## N on O's site with added F near the interface of amorphous SiO2 on amorphous InGaZnO4, 3.0 Å into the amorphous InGaZnO4 from interface 1
r²SCAN results
remark: one site in one model; its depth differs with its charge; not checked against measurements
energy required to remove the F atom to a free neutral atom at fixed defect charge -1: 2.78 eV